Calculated properties

[DFT (LDA)] Ti₂TaNbAl₁₂ (space group #47), neutral V_{Al} (site 1 of 6), 32-atom cell, from the pure elements (remark: doubtful: it includes the strain energy of another functional's geometry): formation energy = 2.60 eV
[DFT-r2SCAN] (010) Sn₂Sb₂Se₅ surface (space group #8), 11.8 Å film: VBM depth below vacuum = 4.88 eV
[DFT-PBE] In2Al5 (space group R-3m), (11-20) surface, 6.2 Å film: mean distance to the closest neighbouring atom = 2.818 Å, vertical distance between the film's topmost and bottommost nuclei = 5.303 Å, min. internuclear distance = 2.701 Å
[rev-vdW-DF2] Sn₂PtSSe₅ (space group #156), I_{S}, 1 in 4: substitution energy = 0.17 eV
[PET-MAD-S 1.6 (machine-learned potential)] rock-salt SnSe: ΔEf = -0.42 eV per atom [experimental value: SnSe (Pnma): formation enthalpy = -88.7 kJ/mol]
[DFT-r2SCAN] Sn₂Si₄CGe₅ (space group #1), Bi_{Sn} (site 1 of 2), 1 in 4 (remark: doubtful: it includes the strain energy of another functional's geometry): substitution energy = 1.02 eV
[DFT-PBE] (110) InSb surface, 7.0 Å film: calculated minimum direct band gap = 0.788 eV [experimental value: bulk InSb (sphalerite, F-43m): band gap = 0.17 eV (300 K, direct)]
[DFT (LDA)] ordered Sc₀.₅In₀.₅N (space group #12) (remark: doubtful: it includes the strain energy of another functional's geometry): ΔEf = -1.14 eV per atom
[PET-OMat-S (machine-learned potential)] Ta (space group Im-3m), (111) surface, 7.6 Å film: specific surface energy = 2.54 J/m^2 [experimental value: Ta (Im-3m): mean surface energy = 2.5 J/m² (solid-vapor, at the melting point)]
[revPBE] (010) ordered Hf₀.₅Zr₀.₅N surface (space group #12), 6.5 Å film (remark: doubtful: it includes the strain energy of another functional's geometry): specific surface energy = 2.65 J/m^2
[DFT-PBEsol] (112̄0) CdHgAsI surface (space group #160), 6.9 Å film: VBM depth below vacuum = 5.44 eV
[DFT-PBE] Ge3Sn5 (space group Cm): electronic density of states near the Fermi level (within about 0.4 eV) = 0.107 states/eV per atom
[DFT-PBEsol] (110) TiTaSi₄ surface (space group #22), 8.3 Å film: work function φ = 4.27 eV
[DFT-r2SCAN] D023 HfAl₃ (space group #139) (remark: doubtful): electronic density of states near the Fermi level (within about 0.4 eV) = 0.233 states/eV per atom
[DFT-r2SCAN] wurtzite GaP (space group P63mc), (10-10) surface, 13.4 Å film: VBM depth below vacuum = 5.50 eV [experimental value: GaP (F-43m): ionisation energy = 5.83 eV (photothreshold)]
[DFT-PBE] ordered InAs₀.₅P₀.₅ (space group #8): D_calc = 5.012 g cm⁻³, mean distance to the closest neighbouring atom = 2.603 Å, lattice parameter along the a axis = 15.87 Å, b-axis length = 4.276 Å, c lattice constant = 7.406 Å, lattice angle β of the conventional cell = 117.8 degrees